Simulation summary

- near-interface Si dangling bond with one Si–Si and two Si–O back bonds in a stack of SiO2 on Si0.75Ge0.25(110) coherently strained to Si, 1.4 Å into the amorphous SiO2 from interface 1, total charge 0, reaction: Si• + H2O → Si-OH + H: HISS (remark: one path at one site in one model; the released atom ends up bonded, not free; an end point may not be fully relaxed; not checked against measurements) energy of the final state relative to the neutral dangling bond alone and H2O in the gas -0.74 eV
- Si dangling bond back-bonded to two N and one O near the Si4O5N2/Si(001) interface, 1.9 Å into the amorphous Si4O5N2 from interface 1, total charge 0, reaction: Si• + H2O → Si-OH + H: RPBE (remark: one path at one site in one model; an end point may not be fully relaxed; not checked against measurements) energy of the final state relative to the neutral dangling bond alone and H2O in the gas 0.26 eV